PBE+D3 run on BP (space group I-4m2), S substituting for P, under +1.6% of biaxial strain in the (001) plane, 1 in 16 finished: substitution energy = 1.59 eV
DFT-PBE run on magnesium scandium gallium oxide (MgScGaO₄) (space group R3m, no. 160), (11-20) slab, 4.9 Å film finished: ionization potential = 5.38 eV
DFT (LDA) run on Cd2Zn3S3Se2 (space group R3m) finished: bulk modulus = 70 GPa
DFT (r2SCAN) run on LaCu2Si2 (space group I4/mmm) finished: density of states within about 0.4 eV of the Fermi level = 0.262 states/eV per atom
DFT-PBE run on PbSiGe₂ (space group P3m1, no. 156), v_{Pb}× (next to 4 Ge), 32-atom cell finished: density of states within about 0.4 eV of the Fermi level = 0.303 states/eV per atom
hybrid DFT (HSE06) run on lutetium yttrium nickel antimonide (LuY₂Ni₃Sb₃) (space group P3m1, no. 156), (11-20) slab, 9.0 Å film finished: calculated smallest direct gap = 0.478 eV
DFT (r2SCAN) run on diamond cubic silicon, Liᵢ×, 54-atom cell, from the pure elements finished: defect formation energy = 0.35 eV
MACE-MPA-0 (machine-learned potential) run on BaSrHgBi₂ intermetallic (space group Ima2, no. 46) finished: bulk modulus = 25 GPa
PET-OMat-S (machine-learned potential) run on ordered Si₁.₅Ge₀.₅C (space group I-4m2, no. 119) finished: volume = 13.4 Å³ per atom
DFT-PBEsol run on V₂RuFe intermetallic (space group P4/mmm, no. 123), (110) slab, 8.3 Å film finished: density of states within about 0.2 eV of the Fermi level = 1.106 states/eV per atom, spin polarisation near the Fermi level = 21.92 %, largest spin moment on one atom = 1.193 μB
DFT-PBEsol run on manganese iron telluride (Mn₃FeTe₄) (space group P-3m1, no. 164), (10-10) slab, 7.1 Å film finished: surface energy = 0.66 J/m²
HSE06@PBE run on HfO2 (space group Pca21) finished: calculated band gap = 6.30 eV [lab value: HfO2 (monoclinic, P21/c): band gap 5.7 eV]
DFT-PBEsol run on FeCoNi intermetallic (space group I4mm, no. 107) finished: lattice constant a = 2.453 Å, lattice constant c = 10.64 Å
DFT-PBEsol run on ordered Sn₀.₅Ge₀.₂₅Si₀.₂₅ (space group R3m, no. 160) (remark: doubtful) finished: shear modulus (Hill average) = 31.60 GPa, Young's modulus (Hill average) = 80.17 GPa, elastic constant C11 = 105.2 GPa, elastic constant C12 = 38.19 GPa, elastic constant C13 = 30.56 GPa, elastic constant C33 = 110.1 GPa
rSCAN run on B1 aluminum phosphide finished: density of states within about 0.4 eV of the Fermi level = 0.274 states/eV per atom
DFT-PBEsol run on gallium aluminum oxide (GaAlO₃) (space group R3c, no. 161) finished: static permittivity = 12.6
PET-OMAD-S (machine-learned potential) run on TiRhCoAl (space group P4mm) finished: volume = 12.9 Å³ per atom
DFT-PBE run on NbSi₃C₄ (space group P3m1, no. 156) finished: density of states within about 0.4 eV of the Fermi level = 0.310 states/eV per atom
HSEsol run on ZnGa2S4 (space group R-3m), sheet, 2 layers finished: calculated band gap = 2.12 eV
vdW-DF-C09 run on La₃CuGeSe₇ (space group P6₃, no. 173), v_{Se}× (site 3 of 3), 24-atom cell, from the pure elements (remark: doubtful: it includes the strain energy of another functional's geometry) finished: defect formation energy = 1.73 eV
HSE06@PBE run on zinc-blende indium phosphide (space group F-43m, no. 216), (110) slab, 6.3 Å film finished: calculated smallest direct gap = 1.748 eV [lab value: bulk InP (sphalerite, F-43m): band gap 1.35 eV (at Γ)]
DFT (r2SCAN) run on In₆PAs₃Sb₂ (space group P3m1, no. 156), Asᵢ×, 36-atom cell finished: density of states within about 0.4 eV of the Fermi level = 0.350 states/eV per atom
DFT (LDA) run on ordered Sn₀.₂₅Si₀.₂₅Ge₀.₅ (space group P1, no. 1), v_{Si}× (site 2 of 3), 24-atom cell, from the pure elements (remark: doubtful) finished: defect formation energy = 1.51 eV
DFT-PBEsol run on MoGeSi (space group I4mm, no. 107), (110) slab, 11.5 Å film finished: density of states within about 0.2 eV of the Fermi level = 0.541 states/eV per atom